DFT results

We ran PBE0-D3(BJ) on the gas-phase reaction ZnCl(OSiMe3) → ZnCl + OSiMe3 (remark: not checked against measurements) and found that its BDE at 298 K is 402.9 kJ/mol and its reaction entropy ΔSr (298 K, 1 bar) is 158 J/(mol K).

We ran ωB97M-V//PBE0-D3(BJ) on the gas-phase reaction Mg(SMe)2 → Mg(SMe) + SMe (remark: not checked against measurements) and found that its BDE at 298 K is 312.5 kJ/mol, its ΔGr at 298 K and 1 bar is 268 kJ/mol, its ΔGr at 500 K and 1 bar is 234 kJ/mol and its ΔGr at 700 K and 1 bar is 200 kJ/mol.

When the gas-phase reaction VOCl3 → VOCl2 + Cl is calculated with ωB97M-V//PBE0-D3(BJ), the BDE at 298 K is 294.8 kJ/mol, the ΔGr at 298 K and 1 bar is 250 kJ/mol, the ΔGr at 500 K and 1 bar is 220 kJ/mol and the ΔGr at 700 K and 1 bar is 191 kJ/mol.

We ran PBE0-D3(BJ) on the gas-phase reaction GaH3(NMe3) → GaH3 + NMe3 (remark: this method missed its lab check) and found that its BDE at 298 K is 103.6 kJ/mol and its reaction entropy ΔSr (298 K, 1 bar) is 149 J/(mol K).

When the gas-phase reaction Ru(PhEt)(tBu-dad) → Ru(tBu-dad) + PhEt (PhEt: ethylbenzene, tBu-dad: 1,4-di-tert-butyl-1,4-diazabutadiene) is calculated with PBE0-D3(BJ) (remark: not checked against measurements; a ground state's spin is unsure), the BDE at 298 K is 279.5 kJ/mol and the reaction entropy ΔSr (298 K, 1 bar) is 248 J/(mol K).

When the gas-phase reaction ReI → Re + I is calculated with CCSD(T)//PBE0-D3(BJ) (remark: a ground state's spin is unsure), the BDE at 298 K is 186.4 kJ/mol.

We ran CCSD(T)//PBE0-D3(BJ) on the gas-phase reaction SbCl2(NH2) → SbCl2 + NH2 (remark: not checked against measurements) and found that its BDE at 298 K is 280.5 kJ/mol.

We ran CCSD(T)//PBE0-D3(BJ) on the gas-phase reaction Zr(nPr)(NMe2)3 → Zr(NMe2)3 + nPr (remark: not checked against measurements) and found that its BDE at 298 K is 291.3 kJ/mol.